Relaxed structures from a DFT study of Ru substituting for Cu at the coincidence interface of Al-terminated θ-CuAl2(001) with TiN(001)

They can include metastable forms and reference structures, such as a clean host or a free molecule. Learned potentials proposed many of the starting structures, and made any amorphous part.

A periodic cell (Al48Cu23N32RuTi32), relaxed in r2SCAN with the first 28 atoms held:
136
Lattice="6.0007 6.0007 0 -6.0007 6.0007 0 0 0 23.5933" pbc="T T T"
N 0.002 0.001 19.098
Ti 1.493 1.511 19.114
N -2.999 3.001 19.098
N 0.002 3.002 19.076
N 3.002 3.002 19.098
Ti -4.49 4.511 19.114
Ti -1.49 4.492 19.114
Ti 1.511 4.511 19.114
N -2.999 6.002 19.076
N 0.002 6.002 19.098
N 3.002 6.002 19.076
Ti -1.508 7.493 19.114
Ti 1.493 7.511 19.114
Ti 4.493 7.493 19.114
N 0.002 9.002 19.076
Ti -1.49 10.494 19.114
Cu 0.002 0.001 21.013
Cu -2.999 3.001 21.013
Cu 3.002 3.002 21.013
Cu 0.002 6.002 21.013
Al 0.997 2.007 22.212
Al -0.994 3.996 22.212
Al -3.994 5.007 22.212
Al 2.007 5.007 22.212
Al -2.004 6.997 22.212
Al 3.997 6.997 22.212
Al 0.997 8.007 22.212
Al -0.994 9.998 22.212
Al -0.952 2.044 1.018
Al 0.955 3.961 1.008
Al -2.042 5.047 1.015
Al 3.961 5.044 1.01
Al -3.959 6.96 1.009
Al 2.044 6.956 1.015
Al -0.955 8.04 1.009
Al 0.95 9.957 1.017
Cu 0 0 2.214
Cu -3.001 3 2.236
Cu 3 3.001 2.214
Cu 0 6 2.213
Al 0.957 2.025 3.392
Al -0.958 3.97 3.42
Al -3.968 5.043 3.422
Al 2.026 5.038 3.394
Al -2.03 6.959 3.39
Al 3.962 6.952 3.418
Al 0.955 8.031 3.42
Al -0.962 9.975 3.393
Cu 2.997 2.996 4.593
Cu -0.003 6 4.623
Cu 5.997 5.998 4.625
Cu 2.998 8.998 4.625
Al -0.951 2.039 5.831
Al 0.935 3.963 5.795
Al -2.044 5.048 5.827
Al 3.96 5.055 5.794
Al -3.968 6.937 5.796
Al 2.037 6.947 5.826
Al -0.943 8.033 5.798
Al 0.941 9.955 5.827
Cu 2.994 2.997 6.948
Cu 2.996 8.998 7.035
Cu -0.005 5.998 7.065
Cu 5.995 5.995 7.067
Al -3.969 5.028 8.146
Al 3.956 6.965 8.147
Al 0.968 8.03 8.147
Al 0.977 2.068 8.164
Al -0.975 3.964 8.15
Al 2.062 5.012 8.164
Al -2.076 6.983 8.166
Al -0.992 9.923 8.168
Ru 2.992 2.996 9.542
Cu -0.009 5.996 9.573
Cu 5.993 5.997 9.571
Cu 2.991 8.996 9.557
Al -1.463 1.538 10.779
Al 1.444 4.421 10.778
Al -1.554 4.548 10.777
Al 4.41 4.55 10.778
Al -4.445 7.463 10.781
Al 1.52 7.462 10.78
Al -1.461 7.575 10.778
Al 1.448 10.461 10.78
N 1.496 1.498 12.748
N 1.492 4.498 12.745
N 4.492 4.501 12.746
N -1.506 7.503 12.746
Ti 2.996 2.999 12.823
N -1.507 4.5 12.753
Ti -0.009 5.999 12.841
Ti 5.993 5.998 12.841
N 1.495 7.498 12.754
N 4.494 7.501 12.752
Ti 2.995 9.001 12.847
N 1.491 10.5 12.753
Ti -0.032 3.001 12.863
Ti -3.003 5.976 12.861
Ti 2.99 6.025 12.863
Ti 0.017 8.999 12.862
Ti 1.504 1.507 14.875
N -0.003 2.999 14.897
N 2.996 2.999 14.898
Ti -1.503 4.502 14.883
Ti 1.506 4.487 14.873
Ti 4.486 4.493 14.874
N -3.004 6.001 14.896
N -0.003 6 14.891
N 2.996 5.998 14.897
N 5.997 6 14.891
Ti -1.517 7.512 14.873
Ti 1.494 7.496 14.884
Ti 4.502 7.496 14.882
N -0.005 9 14.897
N 2.996 9.001 14.899
Ti 1.491 10.507 14.883
Ti 0 0 17.011
N 1.497 1.502 17.039
Ti -0.006 3.002 17.002
N -4.5 4.502 17.039
N -1.5 4.499 17.04
N 1.501 4.503 17.039
Ti -2.998 5.993 17.002
Ti -0.001 6 17.011
Ti 2.999 6.006 17.001
N -1.502 7.499 17.039
N 1.497 7.503 17.04
N 4.498 7.499 17.04
Ti -3 9 17.006
Ti 0.006 8.998 17.001
Ti 2.999 9.001 17.013
N -1.499 10.5 17.039
Cu 0 0.002 23.413
Cu -3 3.002 23.432
Cu 3.001 3.002 23.414
Cu 0.001 6.002 23.412

A slab (Al48Cu23N32RuTi32), relaxed in r2SCAN with the first 28 atoms held:
136
Lattice="6.0007 6.0007 0 -6.0007 6.0007 0 0 0 34.26" pbc="T T F"
N 0.001 3.001 12.831
N -2.999 6.002 12.831
N 3.002 6.001 12.831
N 0.001 9.002 12.831
N 0.001 0.001 12.852
Ti 1.492 1.51 12.868
N -2.999 3.001 12.852
N 3.002 3.001 12.852
Ti -4.491 4.51 12.868
Ti -1.49 4.492 12.868
Ti 1.51 4.51 12.868
N 0.001 6.001 12.852
Ti -1.508 7.493 12.868
Ti 1.492 7.511 12.868
Ti 4.493 7.492 12.868
Ti -1.49 10.493 12.868
Cu 0.001 0.001 14.768
Cu -2.999 3.001 14.768
Cu 3.002 3.001 14.768
Cu 0.001 6.001 14.768
Al 0.996 2.006 15.966
Al -0.994 3.996 15.966
Al -3.994 5.006 15.966
Al 2.007 5.006 15.966
Al -2.004 6.997 15.966
Al 3.997 6.996 15.966
Al 0.996 8.007 15.966
Al -0.994 9.997 15.966
N -1.499 1.501 6.492
N 1.502 1.501 6.493
N -4.499 4.501 6.492
N -1.498 4.501 6.493
N 1.502 4.501 6.492
N 4.502 4.501 6.493
N -1.499 7.502 6.492
N 1.502 7.502 6.493
Ti -2.999 3.001 6.654
Ti 0.002 3.001 6.653
Ti -5.999 6.001 6.655
Ti -2.999 6.002 6.653
Ti 0.002 6.002 6.655
Ti 3.002 6.001 6.653
Ti -2.998 9.002 6.656
Ti 0.002 9.002 6.653
N 0.002 0.001 8.642
N -2.999 3.001 8.642
N 0.002 3.001 8.63
N 3.002 3.001 8.643
N -2.999 6.001 8.63
N 0.002 6.001 8.643
N 3.002 6.001 8.63
N 0.002 9.002 8.63
Ti -1.499 1.501 8.662
Ti 1.501 1.501 8.662
Ti -4.498 4.501 8.662
Ti -1.498 4.5 8.661
Ti 1.501 4.503 8.662
Ti -1.498 7.5 8.662
Ti 1.502 7.502 8.661
Ti -1.498 10.502 8.662
Ti 0.001 3.001 10.744
Ti -2.999 6.001 10.744
Ti 3.002 6.002 10.744
Ti 0.002 9.002 10.744
Ti 0.002 0.001 10.751
N -1.5 1.499 10.803
N 1.5 1.503 10.803
Ti -2.999 3.001 10.753
Ti 3.002 3.001 10.751
N -4.497 4.503 10.803
N -1.497 4.5 10.802
N 1.503 4.503 10.803
Ti 0.002 6.002 10.753
N -1.5 7.5 10.803
N 1.5 7.503 10.802
N -1.497 10.5 10.803
Cu 0.002 0 17.17
Cu -2.999 3.001 17.179
Cu 3.002 3.001 17.179
Cu 0.002 6.001 17.172
Al -0.946 2.043 18.356
Al 0.956 3.96 18.361
Al -2.042 5.05 18.352
Al 3.962 5.042 18.36
Al -3.959 6.96 18.36
Al 2.045 6.952 18.352
Al -0.953 8.041 18.362
Al 0.949 9.958 18.356
Cu -2.999 3 19.559
Cu -5.999 6.001 19.568
Cu 0.002 6.001 19.567
Cu -2.999 9.001 19.58
Al 0.962 2.03 20.749
Al -0.951 3.967 20.741
Al -3.962 5.049 20.74
Al 2.033 5.04 20.749
Al -2.03 6.961 20.749
Al 3.965 6.952 20.739
Al 0.954 8.034 20.741
Al -0.959 9.97 20.749
Cu -2.999 3 21.916
Cu -5.999 6 21.968
Cu 0.001 6 21.967
Cu -2.999 9.001 21.963
Al -0.938 2.04 23.143
Al -2.039 5.061 23.142
Al 2.042 6.939 23.142
Al 0.941 9.961 23.143
Al 0.963 3.972 23.169
Al 3.972 5.039 23.161
Al -3.969 6.961 23.161
Al -0.96 8.028 23.169
Cu -2.999 3 24.258
Cu -2.998 9 24.339
Cu -5.999 6 24.388
Cu 0.002 6 24.389
Al -0.95 3.931 25.47
Al -3.93 5.049 25.47
Al 3.934 6.952 25.47
Al 0.953 8.069 25.471
Al 0.989 2.031 25.588
Al 2.03 5.013 25.587
Al -2.025 6.988 25.589
Al -0.985 9.97 25.587
Cu -2.998 3 26.65
Cu -5.998 6 26.869
Cu 0.003 6.001 26.874
Ru -2.998 9.001 26.912
Al 0.818 3.764 27.797
Al 3.771 5.178 27.8
Al -3.765 6.822 27.8
Al -0.815 8.237 27.799
Al -1.17 1.938 27.869
Al -1.94 4.833 27.868
Al 1.946 7.168 27.868
Al 1.174 10.063 27.87

A slab (Al48Cu23N32RuTi32), relaxed in r2SCAN with the first 28 atoms held:
136
Lattice="6.0007 6.0007 0 -6.0007 6.0007 0 0 0 34.26" pbc="T T F"
N 0.001 3.001 12.831
N -2.999 6.002 12.831
N 3.002 6.001 12.831
N 0.001 9.002 12.831
N 0.001 0.001 12.852
Ti 1.492 1.51 12.868
N -2.999 3.001 12.852
N 3.002 3.001 12.852
Ti -4.491 4.51 12.868
Ti -1.49 4.492 12.868
Ti 1.51 4.51 12.868
N 0.001 6.001 12.852
Ti -1.508 7.493 12.868
Ti 1.492 7.511 12.868
Ti 4.493 7.492 12.868
Ti -1.49 10.493 12.868
Cu 0.001 0.001 14.768
Cu -2.999 3.001 14.768
Cu 3.002 3.001 14.768
Cu 0.001 6.001 14.768
Al 0.996 2.006 15.966
Al -0.994 3.996 15.966
Al -3.994 5.006 15.966
Al 2.007 5.006 15.966
Al -2.004 6.997 15.966
Al 3.997 6.996 15.966
Al 0.996 8.007 15.966
Al -0.994 9.997 15.966
Ru -1.156 7.839 4.826
N -1.499 1.502 6.498
N 1.493 1.498 6.499
N -1.502 4.494 6.5
N 1.503 4.504 6.493
N 4.497 4.544 6.542
N 1.545 7.497 6.543
Ti 0.013 9.015 6.458
N 1.494 10.494 6.486
Ti 2.972 3.009 6.566
Ti -3.04 5.962 6.634
Ti 0.008 5.974 6.565
Ti -0.013 0.021 6.663
Ti -2.979 2.986 6.663
Ti -0.011 2.99 6.656
Ti 3.02 6.019 6.67
N -1.547 7.454 6.659
N 0 0.001 8.644
N -2.999 3 8.645
N 0.002 3.002 8.628
N 2.999 3.001 8.618
N -3.008 5.993 8.623
N 0.001 5.999 8.618
N 3.003 6.003 8.635
Ti -1.49 7.51 8.637
N 0.002 9.003 8.614
Ti -1.491 4.531 8.659
Ti 1.507 4.508 8.68
Ti -4.471 7.509 8.658
Ti 1.448 7.514 8.66
Ti 4.499 7.498 8.675
Ti -1.487 10.449 8.661
Ti 1.492 10.494 8.671
Ti -0.003 2.997 10.737
Ti -3.006 5.994 10.744
Ti 3.006 6.005 10.745
Ti 5.993 6.006 10.748
Ti 3.006 8.993 10.748
N -1.501 1.5 10.808
N 1.5 1.502 10.804
Ti 2.99 3.016 10.771
N -1.498 4.499 10.805
N 1.503 4.503 10.802
Ti 0.016 5.99 10.771
N -1.5 7.501 10.785
N 1.5 7.504 10.804
Ti 0.009 9.01 10.772
N -1.496 10.5 10.803
N 1.499 10.499 10.801
Cu 0.002 0.001 17.174
Cu -2.999 3.001 17.178
Cu 3.002 3.002 17.17
Cu 0.002 6.001 17.174
Al 0.953 3.955 18.348
Al 3.957 5.046 18.347
Al -3.953 6.957 18.346
Al -0.95 8.048 18.348
Al -0.953 2.047 18.361
Al -2.045 5.043 18.359
Al 2.049 6.961 18.36
Al 0.957 9.956 18.361
Cu 0.002 0.001 19.567
Cu -2.998 3.002 19.584
Cu 3.002 3.002 19.558
Cu 0.002 6.002 19.568
Al 0.963 2.041 20.734
Al 2.041 5.039 20.731
Al -2.036 6.966 20.731
Al -0.959 9.965 20.734
Al -0.962 3.962 20.754
Al -3.959 5.037 20.752
Al 3.963 6.968 20.753
Al 0.967 8.042 20.754
Cu 0.003 0.002 21.949
Cu 3.003 3.002 21.937
Cu -2.998 3.002 21.992
Cu 0.003 6.002 21.95
Al 0.959 3.954 23.133
Al 3.954 5.048 23.131
Al -3.949 6.958 23.132
Al -0.954 8.051 23.132
Al -0.965 2.045 23.171
Al -2.039 5.033 23.171
Al 2.045 6.973 23.171
Al 0.97 9.96 23.171
Cu 0.003 0.002 24.339
Cu 0.003 6.003 24.342
Cu -2.998 3.003 24.424
Cu 3.003 3.002 24.361
Al 0.94 2.082 25.413
Al 2.086 5.064 25.409
Al -2.081 6.942 25.409
Al -0.935 9.924 25.412
Al -0.96 3.996 25.565
Al -3.988 5.042 25.557
Al 3.993 6.964 25.557
Al 0.965 8.01 25.565
Cu 0.003 0.003 26.823
Cu 0.003 6.003 26.828
Cu -2.998 3.003 26.948
Al -0.743 2.178 27.729
Al 1.221 3.955 27.706
Al 3.963 4.776 27.712
Al -2.182 5.265 27.729
Al 2.187 6.741 27.729
Al -3.956 7.232 27.712
Al -1.215 8.052 27.705
Al 0.749 9.829 27.729

A slab (Al48Cu23N32RuTi32), relaxed in r2SCAN with the first 28 atoms held:
136
Lattice="6.0007 6.0007 0 -6.0007 6.0007 0 0 0 34.26" pbc="T T F"
N 0.001 3.001 12.831
N -2.999 6.002 12.831
N 3.002 6.001 12.831
N 0.001 9.002 12.831
N 0.001 0.001 12.852
Ti 1.492 1.51 12.868
N -2.999 3.001 12.852
N 3.002 3.001 12.852
Ti -4.491 4.51 12.868
Ti -1.49 4.492 12.868
Ti 1.51 4.51 12.868
N 0.001 6.001 12.852
Ti -1.508 7.493 12.868
Ti 1.492 7.511 12.868
Ti 4.493 7.492 12.868
Ti -1.49 10.493 12.868
Cu 0.001 0.001 14.768
Cu -2.999 3.001 14.768
Cu 3.002 3.001 14.768
Cu 0.001 6.001 14.768
Al 0.996 2.006 15.966
Al -0.994 3.996 15.966
Al -3.994 5.006 15.966
Al 2.007 5.006 15.966
Al -2.004 6.997 15.966
Al 3.997 6.996 15.966
Al 0.996 8.007 15.966
Al -0.994 9.997 15.966
Ru -1.155 7.151 4.82
Ti 0.008 5.994 6.448
N -1.499 1.499 6.498
N 1.493 1.504 6.498
N -4.497 4.497 6.487
N -1.503 4.456 6.549
N 1.495 4.506 6.491
N 4.496 4.507 6.499
N 1.544 7.503 6.548
Ti 2.96 3.04 6.631
Ti -3.031 5.989 6.574
Ti 0.012 9.03 6.574
Ti -0.01 0.01 6.657
Ti -2.984 2.984 6.672
Ti -0.015 2.98 6.663
Ti 3.022 6.017 6.664
N -1.545 7.546 6.656
N -2.998 3 8.647
N -0.001 3 8.633
N 2.993 3.009 8.632
N -5.999 6 8.641
N -3.003 6.001 8.61
N 0.002 5.999 8.628
N 3.002 6.002 8.633
Ti -1.494 7.495 8.636
N 0.001 9.004 8.61
Ti -1.501 1.501 8.676
Ti -4.496 4.497 8.681
Ti 1.493 4.509 8.671
Ti -1.483 4.554 8.665
Ti -4.472 7.497 8.657
Ti 1.447 7.485 8.664
Ti -1.494 10.472 8.658
Ti -0.005 0.006 10.744
Ti -0.006 2.998 10.741
Ti 3.005 6.007 10.741
N 1.499 1.502 10.805
Ti -2.994 2.995 10.754
Ti 2.994 3.009 10.755
N -4.498 4.503 10.802
N -1.497 4.499 10.804
N 1.498 4.507 10.803
Ti -3.011 5.987 10.756
Ti 0.007 5.995 10.79
N -1.5 7.498 10.784
N 1.499 7.502 10.804
N 4.5 7.499 10.809
Ti 0.015 9.014 10.756
N -1.498 10.501 10.805
Cu 0.002 0.001 17.174
Cu -2.999 3.001 17.178
Cu 3.001 3.001 17.17
Cu 0.001 6.002 17.173
Al 0.952 3.955 18.348
Al 3.957 5.046 18.347
Al -3.954 6.958 18.347
Al -0.95 8.049 18.348
Al -0.954 2.047 18.361
Al -2.046 5.043 18.359
Al 2.049 6.96 18.359
Al 0.957 9.956 18.36
Cu 0.001 0.001 19.567
Cu -2.999 3.002 19.583
Cu 3.001 3.002 19.558
Cu 0.001 6.002 19.568
Al 0.962 2.04 20.733
Al 2.04 5.039 20.731
Al -2.037 6.966 20.731
Al -0.96 9.964 20.733
Al -0.962 3.962 20.754
Al -3.96 5.037 20.751
Al 3.962 6.968 20.753
Al 0.965 8.042 20.754
Cu 0.002 0.002 21.949
Cu 3.001 3.002 21.938
Cu -2.999 3.002 21.991
Cu 0.001 6.002 21.95
Al 0.957 3.954 23.133
Al 3.952 5.047 23.131
Al -3.95 6.958 23.132
Al -0.955 8.051 23.132
Al -0.967 2.045 23.17
Al -2.041 5.032 23.171
Al 2.043 6.973 23.171
Al 0.969 9.96 23.171
Cu 0.001 0.002 24.339
Cu 0.001 6.003 24.342
Cu -2.999 3.002 24.424
Cu 3.001 3.002 24.361
Al 0.939 2.082 25.413
Al 2.084 5.064 25.409
Al -2.082 6.941 25.409
Al -0.937 9.924 25.413
Al -0.961 3.996 25.565
Al -3.989 5.041 25.557
Al 3.992 6.964 25.557
Al 0.964 8.01 25.565
Cu 0.002 0.003 26.823
Cu 0.001 6.003 26.828
Cu -2.999 3.003 26.948
Al -0.745 2.178 27.729
Al 1.219 3.954 27.705
Al 3.961 4.776 27.713
Al -2.183 5.265 27.729
Al 2.186 6.741 27.728
Al -3.958 7.231 27.712
Al -1.216 8.051 27.705
Al 0.747 9.829 27.729

A slab (Al48Cu23N32RuTi32), relaxed in r2SCAN with the first 28 atoms held:
136
Lattice="6.0007 6.0007 0 -6.0007 6.0007 0 0 0 34.26" pbc="T T F"
N 0.001 3.001 12.831
N -2.999 6.002 12.831
N 3.002 6.001 12.831
N 0.001 9.002 12.831
N 0.001 0.001 12.852
Ti 1.492 1.51 12.868
N -2.999 3.001 12.852
N 3.002 3.001 12.852
Ti -4.491 4.51 12.868
Ti -1.49 4.492 12.868
Ti 1.51 4.51 12.868
N 0.001 6.001 12.852
Ti -1.508 7.493 12.868
Ti 1.492 7.511 12.868
Ti 4.493 7.492 12.868
Ti -1.49 10.493 12.868
Cu 0.001 0.001 14.768
Cu -2.999 3.001 14.768
Cu 3.002 3.001 14.768
Cu 0.001 6.001 14.768
Al 0.996 2.006 15.966
Al -0.994 3.996 15.966
Al -3.994 5.006 15.966
Al 2.007 5.006 15.966
Al -2.004 6.997 15.966
Al 3.997 6.996 15.966
Al 0.996 8.007 15.966
Al -0.994 9.997 15.966
Ru -4.15 4.837 4.826
N -1.498 1.503 6.494
N 1.496 1.544 6.542
N -1.453 4.497 6.543
N 1.502 4.502 6.499
N 4.494 4.498 6.499
Ti -2.986 6.015 6.458
N -1.506 7.494 6.487
N 1.498 7.495 6.5
Ti 5.973 6.008 6.567
Ti -0.04 8.963 6.635
Ti 3.008 8.974 6.565
Ti 0.019 3.019 6.67
Ti 2.987 3.022 6.663
Ti 0.023 5.987 6.664
Ti 2.991 5.99 6.657
N 1.453 10.455 6.659
N -0.002 0.001 8.619
N -2.999 2.999 8.62
N 0.003 3.003 8.635
N 3.001 3.001 8.644
Ti -4.488 4.511 8.638
N -2.998 6.003 8.614
N 0.002 6.001 8.645
N 3.003 6.003 8.629
N -0.007 8.993 8.624
Ti -1.495 1.506 8.679
Ti -1.552 4.512 8.66
Ti 1.501 4.5 8.676
Ti -4.487 7.45 8.661
Ti -1.509 7.492 8.672
Ti 1.51 7.532 8.659
Ti -1.471 10.509 8.658
Ti 0.006 3.005 10.746
Ti 2.994 3.006 10.749
Ti 0.006 5.994 10.748
Ti 2.997 5.997 10.738
Ti -0.006 8.995 10.744
Ti -0.01 0.015 10.771
N -1.5 1.5 10.802
N 1.501 1.502 10.803
Ti -2.985 2.99 10.771
N -4.497 4.504 10.786
N -1.497 4.501 10.803
N 1.503 4.503 10.808
Ti -2.992 6.01 10.772
N -1.504 7.496 10.801
N 1.499 7.503 10.805
N -1.497 10.5 10.804
Cu 0.001 0.001 17.174
Cu -2.999 3 17.178
Cu 3.002 3.001 17.17
Cu 0.001 6.001 17.174
Al 0.954 3.956 18.35
Al 3.956 5.046 18.346
Al -3.953 6.957 18.347
Al -0.951 8.047 18.35
Al -0.953 2.047 18.358
Al -2.046 5.042 18.36
Al 2.049 6.959 18.359
Al 0.955 9.954 18.359
Cu 0.001 0 19.567
Cu -2.999 3 19.583
Cu 3.002 3 19.558
Cu 0.001 6.001 19.568
Al 0.962 2.039 20.734
Al 2.04 5.037 20.732
Al -2.037 6.964 20.73
Al -0.96 9.963 20.733
Al -0.963 3.961 20.755
Al -3.96 5.035 20.752
Al 3.962 6.965 20.753
Al 0.965 8.04 20.754
Cu 0.001 0 21.949
Cu -2.999 9.001 21.938
Cu -2.999 3 21.991
Cu 0.001 6.001 21.951
Al 0.958 3.952 23.133
Al 3.952 5.045 23.131
Al -3.95 6.956 23.132
Al -0.955 8.05 23.132
Al -0.967 2.044 23.171
Al -2.04 5.03 23.171
Al 2.043 6.971 23.171
Al 0.969 9.958 23.17
Cu 0.001 0 24.34
Cu 0.001 6.001 24.342
Cu -2.999 3 24.424
Cu -2.999 9.001 24.36
Al 0.939 2.08 25.412
Al 2.085 5.062 25.409
Al -2.082 6.94 25.409
Al -0.937 9.921 25.412
Al -0.961 3.993 25.566
Al -3.989 5.039 25.557
Al 3.992 6.962 25.557
Al 0.964 8.008 25.566
Cu -5.999 6.001 26.824
Cu 0.002 6 26.828
Cu -2.999 3 26.949
Al -0.744 2.176 27.729
Al 1.219 3.952 27.705
Al 3.961 4.772 27.712
Al -2.183 5.263 27.728
Al 2.186 6.738 27.729
Al -3.957 7.23 27.712
Al -1.216 8.048 27.706
Al 0.747 9.826 27.729
